According to r²SCAN, orthorhombic ScAsTe (space group Pnma) has a m*$_{h}$,a of 0.24 m₀, a hole effective mass along [010] of 0.35 m₀ and a m*$_{h}$,∥c of 1.5 m₀.